- Ca2YLuCo4Ge4 (space group C2/m, monoclinic): PBEsol bulk modulus 87 GPa
- strontium magnesium palladium germanide (SrMgPdGe2) (space group I-4m2, tetragonal): HSE03 bulk modulus 69 GPa
- ZrMoS2Te2 (space group P-6m2, hexagonal): rVV10 bulk modulus 43 GPa
- K2CdSiS4 (space group I-42m, tetragonal): PBEsol bulk modulus 28 GPa
- MgZr2Ti (space group P4/mmm): PET-MAD-S 1.6 (machine-learned potential) bulk modulus 68 GPa
- MnCoNiTl (space group F-43m): PBEsol bulk modulus 161 GPa
- Na2Al2OSe3 (space group C2, monoclinic): MACE-MPA-0+D3(BJ) (machine-learned potential) bulk modulus 39 GPa
- IrGe2 (space group Pnnm): HSE06 bulk modulus 158 GPa
- Ti2MoC2Si (space group P-6m2, hexagonal): PET-MAD-S 1.6 (machine-learned potential) bulk modulus 188 GPa
- cadmium magnesium oxide (Cd2Mg5O7) (space group R3m, rhombohedral): MACE-MPA-0 (machine-learned potential) bulk modulus 96 GPa
- ordered Cs0.5Rb0.5SrBi (space group P4mm, tetragonal): PET-MAD-S 1.6 (machine-learned potential) bulk modulus 13 GPa
- ordered Zr0.25Ti0.75Zn (space group P4mm, tetragonal): PET-MAD-S 1.6 (machine-learned potential) bulk modulus 91 GPa
- PtO2F (space group C222_1, orthorhombic): PBEsol bulk modulus 19 GPa
- Sc4BS3 (space group Cmmm, orthorhombic): PBEsol bulk modulus 107 GPa
- intermetallic ZrTaGa4Al6 (space group I-42m, tetragonal): PET-OMat-S (machine-learned potential) bulk modulus 87 GPa
- ordered GaP0.2As0.2Sb0.6 (space group Imm2, orthorhombic): PBEsol bulk modulus 59 GPa